First-principles data

| Crystal | Space group | Method | Volume [A^3/atom] |
|---|---|---|---|
| monoclinic yttrium scandium aluminum nitride YSc2Al3N6 | Cm | PBEsol | 10 |